{"compound": "NH₂O⁻ etching of the Si–As bond of SiH₂(OH)–AsH₂ in water, a cluster representation of arsenic-doped silicon", "system": "3 additional explicit water molecules, 1 M etchant, associative mechanism", "method": "ωB97M-V/C-PCM//B3LYP-D4", "remark": "this method missed its lab check; the change with temperature is unreliable", "log₁₀(k_TST/s⁻¹) per bond (80 °C, [etchant] = 1 M)": 6.9}